Relaxed structures from a DFT study of the reaction O-SiH2(NEt2)* + H2O → O-SiH(NEt2)(OH)* + H2 (co-reactant's ligand exchange; following O-H* + SiH2(NEt2)2 → O-SiH2(NEt2)* + HNEt2; the grafted Si is bonded to one O of the surface) on α-cristobalite SiO2(101) with 4.9 single silanols per nm²

They can include metastable forms, forms that only their symmetry keeps from distorting, and reference structures, such as a clean host or a free molecule. Many lattices were held, and may come from another functional. Learned potentials proposed many of the starting structures, and made any amorphous part.

A slab (4 C, 27 H, 1 N, 65 O and 33 Si atoms), relaxed in r2SCAN+rVV10 with the first 40 atoms held:
130
Lattice="12.8567 0 0 -2.0524 12.6918 0 0 0 27.5" pbc="T T F"
H 7.08 2.814 6
H 3.353 5.987 6
H -0.375 9.16 6
H 8.755 12.333 6
H 1.73 0.184 6.474
H 10.859 3.357 6.474
H 7.132 6.53 6.474
H 3.405 9.703 6.474
O 5.86 1.102 7.332
O 2.133 4.275 7.332
O 11.262 7.448 7.332
O 7.535 10.621 7.332
Si 6.589 2.542 7.355
Si 2.862 5.715 7.355
Si -0.866 8.888 7.355
Si 8.264 12.061 7.355
Si 2.254 0.294 7.843
O 9.266 0.518 7.774
Si 11.383 3.467 7.843
O 5.539 3.691 7.774
Si 7.656 6.64 7.843
O 1.812 6.864 7.774
Si 3.929 9.813 7.843
O 10.942 10.037 7.774
O 0 2.816 7.898
O 9.129 5.989 7.898
O 5.402 9.162 7.898
O 1.675 12.335 7.898
Si 5.232 0.017 8.345
O 2.383 1.84 8.29
Si 1.505 3.19 8.345
O 11.512 5.013 8.29
Si 10.634 6.363 8.345
O 7.785 8.186 8.29
Si 6.907 9.536 8.345
O 4.058 11.358 8.29
O 7.806 2.577 8.414
O 4.078 5.75 8.414
O 0.351 8.923 8.414
O 9.48 12.096 8.414
Si 9.11 1.723 8.846
O 10.409 2.68 8.863
Si 5.378 4.892 8.857
O 6.68 5.849 8.865
Si 1.648 8.066 8.854
O 2.956 9.016 8.868
Si 10.775 11.237 8.852
O -0.773 12.187 8.867
O 5.272 0.63 9.838
O 1.545 3.833 9.823
O 10.671 7.014 9.819
O 6.909 10.15 9.838
O 8.946 1.148 10.343
O 10.517 10.671 10.341
O 5.192 4.323 10.361
O 1.43 7.5 10.353
O 0.134 2.124 11.222
O 9.168 5.369 11.202
O 1.769 11.645 11.249
Si 4.612 0.364 11.285
Si 0.89 3.556 11.265
Si 9.988 6.765 11.252
O 5.478 8.53 11.345
Si 6.279 9.941 11.307
O 3.591 1.576 11.608
O -0.152 4.742 11.605
O 8.985 7.978 11.595
O 5.294 11.175 11.641
Si 9.441 1.405 11.862
Si 5.666 4.516 11.9
Si 1.905 7.677 11.891
Si 11.058 10.84 11.858
O -0.33 10.189 11.958
O 10.899 0.77 12.131
O 7.148 3.92 12.139
O 3.38 7.053 12.089
O 9.57 2.976 12.21
O 5.759 6.08 12.301
O 2.028 9.229 12.326
O -1.649 12.397 12.267
O 5.76 0.386 12.429
Si 12.456 1.101 12.371
O 2.052 3.578 12.393
Si 8.693 4.323 12.351
O 11.143 6.737 12.385
Si 4.906 7.448 12.41
O 7.461 9.964 12.408
Si 1.178 10.608 12.355
Si -0.398 5.868 12.745
O 8.362 0.684 12.813
Si 3.363 2.698 12.754
O 4.635 3.697 12.845
O 0.87 6.867 12.839
Si 8.764 9.079 12.766
Si 5.096 12.314 12.776
O 10.047 10.062 12.854
O -0.16 1.8 13.827
O 8.926 5.008 13.815
O 1.26 11.316 13.808
O 4.982 8.069 13.922
H 9.837 4.968 14.146
H 0.747 1.745 14.164
O 3.011 1.971 14.17
O -0.757 5.139 14.159
O 8.424 8.338 14.173
O 5.039 11.647 14.231
H 3.372 1.086 14.322
H -0.413 4.247 14.292
H 8.725 7.427 14.278
H 5.871 8.23 14.269
H 1.846 10.861 14.454
H 5.99 1.406 14.802
H 3.506 9.258 14.966
O 3.146 10.083 15.33
Si 4.282 11.25 15.609
C 5.904 1.287 15.887
H 8.04 1.099 16.196
H 5.09 1.956 16.189
N 3.444 12.604 16.196
H 7.437 2.758 16.306
H 0.731 12.113 16.412
C 7.207 1.716 16.548
H 5.303 10.663 16.502
H 3.086 1.117 16.822
C 3.21 0.087 17.166
C 2.626 12.45 17.402
H 7.151 1.623 17.637
H 2.709 11.415 17.757
H 0.583 12.666 18.09
H 5.081 0.388 18.208

A slab (4 C, 27 H, 1 N, 65 O and 33 Si atoms), relaxed in r2SCAN+rVV10 with the first 40 atoms held:
130
Lattice="12.8567 0 0 -2.0524 12.6918 0 0 0 27.5" pbc="T T F"
H 7.08 2.814 6
H 3.353 5.987 6
H -0.375 9.16 6
H 8.755 12.333 6
H 1.73 0.184 6.474
H 10.859 3.357 6.474
H 7.132 6.53 6.474
H 3.405 9.703 6.474
O 5.86 1.102 7.332
O 2.133 4.275 7.332
O 11.262 7.448 7.332
O 7.535 10.621 7.332
Si 6.589 2.542 7.355
Si 2.862 5.715 7.355
Si -0.866 8.888 7.355
Si 8.264 12.061 7.355
Si 2.254 0.294 7.843
O 9.266 0.518 7.774
Si 11.383 3.467 7.843
O 5.539 3.691 7.774
Si 7.656 6.64 7.843
O 1.812 6.864 7.774
Si 3.929 9.813 7.843
O 10.942 10.037 7.774
O 0 2.816 7.898
O 9.129 5.989 7.898
O 5.402 9.162 7.898
O 1.675 12.335 7.898
Si 5.232 0.017 8.345
O 2.383 1.84 8.29
Si 1.505 3.19 8.345
O 11.512 5.013 8.29
Si 10.634 6.363 8.345
O 7.785 8.186 8.29
Si 6.907 9.536 8.345
O 4.058 11.358 8.29
O 7.806 2.577 8.414
O 4.078 5.75 8.414
O 0.351 8.923 8.414
O 9.48 12.096 8.414
Si 9.109 1.722 8.846
O 10.409 2.679 8.864
Si 5.378 4.891 8.857
O 6.679 5.849 8.866
Si 1.648 8.066 8.854
O 2.956 9.016 8.868
Si 10.776 11.238 8.853
O -0.773 12.189 8.867
O 5.269 0.63 9.838
O 1.544 3.838 9.82
O 10.67 7.013 9.819
O 6.905 10.155 9.837
O 8.94 1.149 10.343
O 10.536 10.673 10.347
O 5.19 4.316 10.358
O 1.43 7.498 10.352
O 0.138 2.126 11.218
O 9.168 5.367 11.203
Si 4.613 0.372 11.287
Si 0.887 3.562 11.261
Si 9.986 6.765 11.252
O 5.476 8.528 11.333
Si 6.273 9.942 11.305
O 1.768 11.652 11.267
O 3.59 1.583 11.606
O -0.159 4.744 11.601
O 8.984 7.979 11.592
O 5.284 11.168 11.654
Si 9.439 1.401 11.862
Si 5.666 4.509 11.897
Si 1.906 7.674 11.889
Si 11.064 10.846 11.869
O -0.324 10.202 12.001
O 10.9 0.77 12.119
O 7.147 3.913 12.137
O 3.381 7.049 12.087
O 9.567 2.971 12.213
O 5.764 6.076 12.287
O 2.034 9.226 12.323
O -1.649 12.405 12.277
O 5.767 0.402 12.423
Si 12.454 1.108 12.367
O 2.05 3.592 12.386
Si 8.691 4.32 12.351
O 11.141 6.74 12.386
Si 4.909 7.441 12.396
O 7.456 9.962 12.406
Si 1.193 10.611 12.377
Si -0.401 5.869 12.744
O 8.369 0.671 12.817
Si 3.356 2.705 12.75
O 4.633 3.698 12.847
O 0.87 6.866 12.836
Si 8.762 9.08 12.762
Si 5.09 12.314 12.785
O 10.042 10.066 12.852
O -0.173 1.817 13.82
O 8.923 5.006 13.814
O 1.32 11.308 13.834
O 4.998 8.059 13.909
H 9.833 4.967 14.145
H 0.734 1.772 14.16
O 2.989 1.973 14.161
O -0.759 5.139 14.157
O 8.419 8.339 14.169
O 5.008 11.668 14.244
H 3.325 1.076 14.294
H -0.424 4.242 14.284
H 8.731 7.432 14.28
H 5.888 8.205 14.26
H 1.895 10.824 14.468
H 5.747 1.116 14.847
H 3.594 9.195 14.843
O 3.225 9.981 15.282
Si 4.366 11.122 15.633
C 5.832 1.109 15.937
H 7.993 1.242 15.92
H 7.174 2.808 15.976
H 4.981 1.694 16.308
C 7.14 1.778 16.345
H 5.454 10.451 16.374
N 3.618 12.427 16.427
H 7.256 1.804 17.431
H 2.068 10.504 17.686
C 3.18 12.362 17.822
H 4.335 0.297 17.921
H 3.729 10.299 18.259
C 2.854 10.955 18.294
H 5.992 0.107 18.489
H 2.515 10.986 19.332

A slab (4 C, 27 H, 1 N, 65 O and 33 Si atoms), relaxed in r2SCAN+rVV10 with the first 40 atoms held:
130
Lattice="12.8567 0 0 -2.0524 12.6918 0 0 0 27.5" pbc="T T F"
H 7.08 2.814 6
H 3.353 5.987 6
H -0.375 9.16 6
H 8.755 12.333 6
H 1.73 0.184 6.474
H 10.859 3.357 6.474
H 7.132 6.53 6.474
H 3.405 9.703 6.474
O 5.86 1.102 7.332
O 2.133 4.275 7.332
O 11.262 7.448 7.332
O 7.535 10.621 7.332
Si 6.589 2.542 7.355
Si 2.862 5.715 7.355
Si -0.866 8.888 7.355
Si 8.264 12.061 7.355
Si 2.254 0.294 7.843
O 9.266 0.518 7.774
Si 11.383 3.467 7.843
O 5.539 3.691 7.774
Si 7.656 6.64 7.843
O 1.812 6.864 7.774
Si 3.929 9.813 7.843
O 10.942 10.037 7.774
O 0 2.816 7.898
O 9.129 5.989 7.898
O 5.402 9.162 7.898
O 1.675 12.335 7.898
Si 5.232 0.017 8.345
O 2.383 1.84 8.29
Si 1.505 3.19 8.345
O 11.512 5.013 8.29
Si 10.634 6.363 8.345
O 7.785 8.186 8.29
Si 6.907 9.536 8.345
O 4.058 11.358 8.29
O 7.806 2.577 8.414
O 4.078 5.75 8.414
O 0.351 8.923 8.414
O 9.48 12.096 8.414
Si 9.104 1.721 8.848
O 10.41 2.673 8.865
Si 5.378 4.889 8.852
O 6.679 5.848 8.867
Si 1.652 8.069 8.862
O 2.958 9.018 8.865
Si 10.775 11.239 8.852
O -0.773 12.188 8.868
O 5.303 0.657 9.815
O 1.547 3.798 9.844
O 10.675 7.004 9.822
O 6.887 10.169 9.835
O 8.899 1.151 10.344
O 5.183 4.284 10.337
O 10.519 10.681 10.346
O 1.464 7.545 10.383
Si 4.609 0.359 11.231
O 0.082 2.118 11.239
O 9.208 5.319 11.198
O 1.802 11.621 11.166
Si 0.893 3.522 11.29
Si 10.001 6.731 11.256
O 5.503 8.499 11.312
Si 6.274 9.925 11.309
O 3.552 1.55 11.517
O -0.103 4.742 11.641
O 8.983 7.931 11.603
O 5.26 11.118 11.712
Si 9.396 1.363 11.869
Si 5.666 4.478 11.871
Si 1.927 7.73 11.93
Si 11.056 10.839 11.864
O -0.32 10.221 11.964
O 10.855 0.708 12.08
O 7.151 3.89 12.104
O 5.752 6.041 12.246
O 3.397 7.112 12.163
O 9.551 2.926 12.253
Si 8.691 4.29 12.347
Si 1.186 10.672 12.342
O -1.679 12.395 12.305
O 5.743 0.417 12.381
Si 12.392 1.081 12.364
O 2.038 3.471 12.441
O 11.158 6.721 12.386
Si 4.956 7.436 12.414
O 2.019 9.281 12.393
O 7.478 9.95 12.388
Si 3.393 2.624 12.718
O 8.341 0.619 12.833
O 4.633 3.655 12.813
Si -0.368 5.88 12.763
Si 8.768 9.052 12.755
O 10.059 10.025 12.848
Si 5.031 12.298 12.798
O 0.879 6.904 12.853
O 1.235 11.533 13.71
O 12.554 1.789 13.831
O 8.9 5.005 13.801
O 5.171 8.02 13.911
H 3.145 0.807 13.961
O 3.265 1.768 14.112
H 9.797 4.953 14.162
O -0.71 5.166 14.189
H 6.081 8.18 14.197
O 8.417 8.32 14.167
H 0.518 1.61 14.3
H -0.398 4.26 14.303
H 8.691 7.398 14.262
O 4.795 11.686 14.27
H 1.841 11.297 14.523
H 1.133 9.003 14.987
H 3.651 9.47 14.964
H 4.906 1.338 15.097
H 2.152 7.705 15.606
O 5.627 1.006 15.656
Si 4.06 12.156 15.654
C 1.817 8.728 15.794
C 3.027 9.646 15.842
N 2.679 11.091 15.847
H 1.254 8.726 16.73
H 3.643 9.395 16.718
H 0.753 10.972 16.668
H 5.041 12.016 16.742
H 1.509 12.553 16.763
C 1.698 11.482 16.885
C 2.132 11.196 18.315
H 2.295 10.129 18.484
H 3.057 11.723 18.563
H 1.359 11.528 19.012

A slab (4 C, 27 H, 1 N, 65 O and 33 Si atoms), relaxed in r2SCAN+rVV10 with the first 40 atoms held:
130
Lattice="12.8567 0 0 -2.0524 12.6918 0 0 0 27.5" pbc="T T F"
H 7.08 2.814 6
H 3.353 5.987 6
H -0.375 9.16 6
H 8.755 12.333 6
H 1.73 0.184 6.474
H 10.859 3.357 6.474
H 7.132 6.53 6.474
H 3.405 9.703 6.474
O 5.86 1.102 7.332
O 2.133 4.275 7.332
O 11.262 7.448 7.332
O 7.535 10.621 7.332
Si 6.589 2.542 7.355
Si 2.862 5.715 7.355
Si -0.866 8.888 7.355
Si 8.264 12.061 7.355
Si 2.254 0.294 7.843
O 9.266 0.518 7.774
Si 11.383 3.467 7.843
O 5.539 3.691 7.774
Si 7.656 6.64 7.843
O 1.812 6.864 7.774
Si 3.929 9.813 7.843
O 10.942 10.037 7.774
O 0 2.816 7.898
O 9.129 5.989 7.898
O 5.402 9.162 7.898
O 1.675 12.335 7.898
Si 5.232 0.017 8.345
O 2.383 1.84 8.29
Si 1.505 3.19 8.345
O 11.512 5.013 8.29
Si 10.634 6.363 8.345
O 7.785 8.186 8.29
Si 6.907 9.536 8.345
O 4.058 11.358 8.29
O 7.806 2.577 8.414
O 4.078 5.75 8.414
O 0.351 8.923 8.414
O 9.48 12.096 8.414
Si 9.102 1.72 8.845
O 10.41 2.669 8.867
Si 5.38 4.89 8.851
O 6.68 5.849 8.866
Si 1.652 8.069 8.861
O 2.958 9.019 8.866
Si 10.775 11.238 8.852
O -0.774 12.19 8.87
O 5.293 0.658 9.817
O 1.547 3.786 9.849
O 10.682 7.007 9.822
O 6.899 10.174 9.832
O 8.87 1.142 10.333
O 5.2 4.284 10.338
O 10.522 10.675 10.344
O 1.47 7.537 10.38
Si 4.618 0.368 11.246
O 9.261 5.291 11.199
O 1.803 11.634 11.186
O 0.108 2.13 11.305
Si 0.925 3.531 11.314
Si 10.023 6.719 11.259
O 5.517 8.495 11.295
Si 6.287 9.92 11.304
O 3.573 1.565 11.553
O 8.983 7.899 11.614
O -0.072 4.754 11.658
O 5.271 11.107 11.71
Si 9.405 1.33 11.844
Si 5.705 4.486 11.864
Si 1.951 7.73 11.92
Si 11.064 10.821 11.862
O 10.86 0.646 11.992
O -0.308 10.21 11.952
O 7.188 3.888 12.091
O 3.42 7.101 12.141
O 9.581 2.887 12.242
O 5.795 6.05 12.232
Si 8.734 4.261 12.342
Si 1.194 10.664 12.347
O -1.687 12.373 12.324
O 5.77 0.416 12.379
Si 12.377 1.056 12.358
O 2.082 3.501 12.45
O 11.182 6.73 12.387
Si 4.977 7.432 12.399
O 2.046 9.282 12.372
O 7.49 9.936 12.385
Si 3.435 2.654 12.744
O 8.371 0.592 12.836
O 4.678 3.681 12.821
Si -0.342 5.898 12.771
Si 8.775 9.032 12.755
O 10.072 9.998 12.844
Si 5.048 12.285 12.798
O 0.908 6.917 12.86
O 1.222 11.487 13.733
O 12.507 1.782 13.817
O 8.95 4.961 13.802
O 5.179 8.02 13.897
H 3.056 0.926 14.068
H 9.855 4.93 14.144
O 3.373 1.842 14.163
O -0.696 5.201 14.203
H 6.088 8.177 14.19
O 8.42 8.318 14.176
H 8.711 7.404 14.289
O 4.816 11.67 14.269
H -0.264 4.36 14.39
H 1.854 11.269 14.521
H 12.31 1.25 14.592
H 1.202 8.967 15.009
H 4.954 1.342 15.087
H 3.709 9.449 15.05
O 5.669 1.002 15.653
H 2.201 7.695 15.711
Si 4.089 12.15 15.655
C 1.857 8.723 15.85
C 3.061 9.648 15.907
N 2.71 11.09 15.863
H 0.769 10.986 16.648
H 5.08 12.006 16.736
H 1.513 12.574 16.701
H 1.261 8.752 16.766
H 3.653 9.422 16.807
C 1.706 11.51 16.865
C 2.111 11.281 18.314
H 2.274 10.222 18.526
H 3.029 11.821 18.56
H 1.323 11.636 18.982

A slab (4 C, 27 H, 1 N, 65 O and 33 Si atoms), relaxed in r2SCAN+rVV10 with the first 40 atoms held:
130
Lattice="12.8567 0 0 -2.0524 12.6918 0 0 0 27.5" pbc="T T F"
H 7.08 2.814 6
H 3.353 5.987 6
H -0.375 9.16 6
H 8.755 12.333 6
H 1.73 0.184 6.474
H 10.859 3.357 6.474
H 7.132 6.53 6.474
H 3.405 9.703 6.474
O 5.86 1.102 7.332
O 2.133 4.275 7.332
O 11.262 7.448 7.332
O 7.535 10.621 7.332
Si 6.589 2.542 7.355
Si 2.862 5.715 7.355
Si -0.866 8.888 7.355
Si 8.264 12.061 7.355
Si 2.254 0.294 7.843
O 9.266 0.518 7.774
Si 11.383 3.467 7.843
O 5.539 3.691 7.774
Si 7.656 6.64 7.843
O 1.812 6.864 7.774
Si 3.929 9.813 7.843
O 10.942 10.037 7.774
O 0 2.816 7.898
O 9.129 5.989 7.898
O 5.402 9.162 7.898
O 1.675 12.335 7.898
Si 5.232 0.017 8.345
O 2.383 1.84 8.29
Si 1.505 3.19 8.345
O 11.512 5.013 8.29
Si 10.634 6.363 8.345
O 7.785 8.186 8.29
Si 6.907 9.536 8.345
O 4.058 11.358 8.29
O 7.806 2.577 8.414
O 4.078 5.75 8.414
O 0.351 8.923 8.414
O 9.48 12.096 8.414
Si 9.111 1.723 8.846
Si 1.642 8.063 8.846
O 10.409 2.681 8.864
Si 5.378 4.891 8.854
O 6.678 5.851 8.866
O 2.954 9.011 8.87
Si 10.783 11.238 8.854
O -0.772 12.195 8.866
O 5.248 0.621 9.848
O 1.557 3.862 9.805
O 10.649 7.035 9.816
O 6.904 10.132 9.845
O 8.962 1.146 10.346
O 5.214 4.282 10.343
O 1.349 7.469 10.315
O 10.611 10.666 10.358
O 0.186 2.127 11.193
Si 0.91 3.574 11.245
O 9.213 5.389 11.234
Si 4.655 0.383 11.331
Si 10.025 6.787 11.278
Si 6.314 9.965 11.337
O 1.87 11.636 11.378
O 5.524 8.567 11.484
O -0.16 4.728 11.598
O 3.615 1.572 11.686
O 9.022 7.984 11.695
O 5.335 11.21 11.655
O 3.429 6.927 11.785
Si 1.961 7.592 11.805
Si 9.501 1.409 11.851
Si 5.721 4.505 11.868
Si -1.691 10.861 11.872
O 10.961 0.767 12.096
O 7.198 3.893 12.106
O -0.23 10.213 12.061
O 9.634 2.981 12.188
O 5.833 6.074 12.218
O 2.134 9.139 12.238
Si 12.514 1.113 12.347
O -1.565 12.425 12.258
O 5.844 0.468 12.432
O 2.082 3.624 12.356
Si 8.734 4.314 12.352
O 11.217 6.772 12.374
Si 4.874 7.37 12.37
O 7.543 10.057 12.389
Si 1.316 10.521 12.425
Si -0.349 5.866 12.736
O 8.45 0.69 12.837
Si 3.387 2.763 12.763
O 4.687 3.72 12.838
O 0.965 6.806 12.819
Si 8.827 9.161 12.788
Si 5.154 12.359 12.781
O 10.131 10.108 12.864
O -0.121 1.825 13.8
O 8.943 4.964 13.833
O 4.642 7.757 13.907
O 1.48 11.057 13.944
H 0.791 1.804 14.131
O 2.966 2.161 14.219
H 9.857 4.958 14.155
O -0.72 5.153 14.156
O 5.03 11.701 14.235
H -0.389 4.255 14.284
O 8.475 8.559 14.267
H 8.656 7.625 14.422
H 5.221 8.341 14.436
H 2.237 10.753 14.488
H 3.539 1.507 14.634
H 4.774 0.229 15.134
H 6.828 9.45 15.218
O 5.89 9.477 15.466
Si 5.079 10.897 15.634
H 3.468 8.453 15.791
N 3.457 10.525 16.09
C 4.955 0.269 16.212
H 5.964 0.662 16.36
H 1.98 9.104 16.448
C 3.074 9.166 16.517
H 5.781 11.75 16.613
H 4.261 0.971 16.685
H 1.653 11.305 16.772
C 2.715 11.576 16.815
C 3.527 8.785 17.921
H 2.994 11.604 17.878
H 4.617 8.816 17.997
H 3.203 7.768 18.155
H 3.108 9.448 18.682
